First-principles data

r²SCAN ΔSCF on r²SCAN+rVV10 geometries run on Ru(0001) with a quarter monolayer of atomic oxygen adsorbed at hcp hollows in a (2×2) arrangement, surface Ru atom (bonded to 9 Ru, and to F of the adsorbate; 1.2 Å below the adsorbate-free surface's top heavy atom; one of 3 alike) beside reacted SF6 (split into F3S (with no bond to the surface) and 3 × F (on Ru)), at a coverage of 0.99/nm² (remark: its lab check passed, but had no case like this; other products may be lower) finished: Ru 3d5/2 XPS peak position on a Fermi-referenced binding-energy scale calibrated with one measured line = 280.05 eV, Ru 3d5/2 binding energy shift relative to the substrate peak = 0.05 eV, initial-state component of the Ru 3d5/2 binding energy shift with respect to the substrate line = 0.07 eV, final-state (screening) contribution to the Ru 3d5/2 binding energy shift from the substrate line = -0.02 eV